(010) Mg₂Y₃Au₃In surface in Amm2, 6.5 Å film
functional: r²SCAN
work function: 3.30 eV

(110) Sc₄FeGa surface in C2/c, 12.5 Å film
functional: r²SCAN
work function: 3.44 eV

(112̄0) Co₃Al surface in P6̄m2, 5.1 Å film
functional: r²SCAN
work function: 4.27 eV

Zr₆CO₂, slab model of the (101̄0) surface, about 15 Å thick (on the ordered crystal's own axes), with N for the outermost O
functional: HSEsol
work function: 3.10 eV

(100) YbRu₂Si₂ surface in I4/mmm, 8.3 Å film
functional: DFT-LDA
work function: 4.53 eV

CoPdSi4 in R-3m, (11-20) surface, 3.9 Å film
functional: r²SCAN
work function: 4.63 eV

CoAlGe in P4/nmm, (100) surface, 9.7 Å film
functional: r²SCAN
work function: 4.78 eV

CaLa2Pt2 in P4/mbm, (100) surface, 4.0 Å film
functional: HSE
work function: 2.25 eV

(112̄0) Cr₂TaNbC₄ surface in R3̄m, 7.7 Å film
functional: HISS
work function: 4.39 eV

(110) CrB-type YGe surface in Cmcm, 11.8 Å film
functional: HSE
work function: 2.31 eV

ZrGe (zirconium monogermanide) in Cmcm, (010)-oriented surface, 10.1 Å film
functional: r²SCAN+SOC
work function: 3.39 eV

(112̄0) YScSe₂ surface in R3m, 3.8 Å film
functional: r²SCAN+SOC
work function: 3.66 eV

(112̄0) Sc₂SnN surface in P6₃/mmc, 6.5 Å film
functional: GGA-PBEsol
work function: 3.12 eV

(110) Sc₅ZrRh₄ surface in P4/mmm, 4.5 Å film
functional: GGA-PBEsol
work function: 3.70 eV

(001) Ba₂Sr₆Ca surface in C2/m, 11.9 Å film
functional: r²SCAN+SOC
work function: 2.18 eV

(100) Co₂NiAg surface in I4/mmm, 7.1 Å film
functional: HSE
work function: 3.92 eV

LuOBr (lutetium oxybromide), Te-for-Br substitution (TeBr) in a sheet, 25% Te
functional: HSE
remark: doubtful
work function: 6.24 eV

Y2SbTe in P4/mmm, (110) surface, 12.2 Å film
functional: GGA-PBEsol
work function: 3.39 eV

(101̄0) Ta₂IrAl₃ surface in P6₃/mmc, 13.3 Å film
functional: GGA-PBEsol
work function: 4.03 eV

(110) Ti₅Se₄ surface in I4/m, 20.3 Å film
functional: GGA-PBEsol
work function: 3.61 eV

BaPt3 in R-3m, (10-10) surface, 3.9 Å film
functional: HSE12s
work function: 2.94 eV

(100) PrCoGe surface in P4/nmm, 6.1 Å film
functional: GGA-PBEsol
work function: 2.98 eV

(010) La₆NO₅ surface in C2/m, 10.9 Å film
functional: HSE
work function: 2.76 eV

V₅Cr₃, slab model of the (110) surface, about 8 Å thick, with Mo for the outermost Cr
functional: r²SCAN
work function: 4.91 eV

(110) NaCl-type americium phosphide surface, 8.0 Å film
functional: r²SCAN
work function: 3.36 eV

(100) ScZrSi surface in P4/nmm, 4.0 Å film
functional: r²SCAN
work function: 3.11 eV

(112̄0) Mo₂GaC surface in R3m, 7.5 Å film
functional: HSE12
work function: 3.80 eV

(110) PtAgO₂ surface in C2/m, 8.8 Å film
functional: optB86b-vdW
work function: 5.77 eV

(110) BaCaZn surface in P4/mmm, 5.5 Å film
functional: HSE
work function: 2.58 eV

TiNbVSn in F-43m, (110) surface, 9.1 Å film
functional: GGA-PBEsol
work function: 4.44 eV

Ba3O in Cmme, (110) surface, 9.0 Å film
functional: r²SCAN
work function: 2.09 eV

HfZr2Ag in P4/mmm, (110) surface, 11.1 Å film
functional: GGA-PBEsol
work function: 3.89 eV